Q: What does PBEsol give for RuGe$_{2}$ in Pnnm, no. 58?
A: The K$_{0}$ is 106 GPa.

Task: estimate the PET-MAD-S 1.6+D3(BJ) (machine-learned potential) result for RbAu$_{3}$Te$_{2}$ in P-3m1, no. 164.
Answer: elastic stiffness constant C$_{44}$ 18.42 GPa, Poisson's ratio from the Hill-averaged bulk and shear moduli 0.335, longitudinal acoustic velocity (polycrystalline average) 1.771 km/s, speed of sound (shear waves, polycrystal) 0.883 km/s and Debye temperature from elastic wave velocities 92.80 K

Q: What does PBEsol+D3 give for RbNaTe in P4/nmm, no. 129?
A: The formation enthalpy is -1.1 eV atom⁻¹.

Task: estimate the r²SCAN result for ordered Sn$_{0.5}$Ge$_{0.5}$ in Pmma, no. 51 (at 6 GPa).
Answer: longest Sn–X distance (X = first-shell neighbor) 2.709 Å and dilatation ΔV/V -8.699 %